First-principles data

Task: estimate the PBEsol result for an isolated Mn adatom on strained Ta(110) (in-plane ε_xx = ε_yy = −1.5%) (remark: not checked against measurements).
Answer: adatom migration barrier for hopping in the most favourable direction 0.364 eV

Q: What does PBEsol give for an isolated aluminum adatom on the (100) surface of copper subjected to 3% tensile biaxial strain (remark: not checked against measurements)?
A: The adatom migration barrier for hopping in the most favourable direction is 0.595 eV and the surface exchange barrier is 0.431 eV.

Task: estimate the PBEsol result for an isolated N adatom on single-layer WS2 (remark: the same calculation in r2SCAN+rVV10 missed its lab check on barriers; the adatom is metastable, as it's lower once it enters or rearranges the surface; it may sink or react before it hops; the saddle lies beneath the surface).
Answer: adatom migration barrier for hopping in the most favourable direction 1.404 eV

Task: estimate the PBEsol result for a single W adatom on Mo(110) with Pd in a quarter of its top layer (remark: not checked against measurements; the added element's arrangement is assumed).
Answer: adatom migration barrier for hopping in the most favourable direction 1.315 eV and surface exchange barrier 0.925 eV

Q: What does RPBE give for a single Ru adatom on Pt(111) with a quarter monolayer of S (remark: not checked against measurements; the added element's arrangement is assumed)?
A: The adatom migration barrier for hopping in the most favourable direction is 0.451 eV.

Q: What does RPBE give for an isolated iridium adatom on the (111) surface of aluminum subjected to 3% tensile biaxial strain (remark: not checked against measurements; the adatom is metastable, as it's lower once it enters or rearranges the surface; it's partly embedded in the top layer)?
A: The adatom migration barrier for hopping in the most favourable direction is 0.561 eV and the surface exchange barrier is 0.011 eV.

Q: What does r²SCAN+rVV10 give for a rhodium adatom on gold (100) (remark: this method missed its lab check on barriers; the adatom is metastable, as it's lower once it enters or rearranges the surface; functionals disagree on its spin)?
A: The adatom migration barrier for hopping in the most favourable direction is 1.109 eV and the surface exchange barrier is 0.286 eV.

Task: estimate the RPBE result for a sodium adatom on palladium (111) (remark: the same calculation in r2SCAN+rVV10 missed its lab check on barriers; the slab's magnetism may be an artefact).
Answer: adatom migration barrier for hopping in the most favourable direction 0.019 eV

Task: estimate the r²SCAN+rVV10 result for a single Pt adatom on Ir(110) (remark: this method missed its lab check on barriers; the program warned about an electronic state; the slab's magnetism may be an artefact).
Answer: adatom migration barrier for hopping in the most favourable direction 0.892 eV, E_a for hopping along the second-fastest diffusion direction 1.445 eV and surface exchange barrier 1.188 eV

Q: What does RPBE give for a sulfur adatom on rhodium (111) (remark: the same calculation in r2SCAN+rVV10 missed its lab check on barriers)?
A: The adatom migration barrier for hopping in the most favourable direction is 0.472 eV.

Q: What does RPBE give for a single Y adatom on W(100) (remark: the same calculation in r2SCAN+rVV10 missed its lab check on barriers)?
A: The adatom migration barrier for hopping in the most favourable direction is 0.705 eV and the E_a for hopping along the second-fastest diffusion direction is 1.010 eV.

Q: What does PBEsol give for a single H adatom on V(110) (remark: the same calculation in r2SCAN+rVV10 missed its lab check on barriers)?
A: The adatom migration barrier for hopping in the most favourable direction is 0.290 eV.